Computed values

r²SCAN gives Tc₃Al (P6₃/mmc) a total magnetic moment per atom of 0.00 μB per atom.

r²SCAN predicts that Mg₃V₂B₂O₄ (R3̄m) has a total magnetic moment per atom of 0.00 μB per atom.

r2SCAN+rVV10 gives NbReO₆ (I4) a formation energy of -2.19 eV/atom.

r2SCAN+rVV10 gives Ca₂C₆P (P3̄m1) a solar absorptance of a flat surface of 61 %, a plasmonic figure of merit −ε′/ε″ at 633 nm of 0.00 and a reflectance at 633 nm of 18 %.